Calculated properties

| Compound | Symmetry | Theory | Calculated direct band gap [eV] |
|---|---|---|---|
| C16H6Cl2N4 | P2_1/c, monoclinic | r²SCAN+D3(BJ) | 1.790 |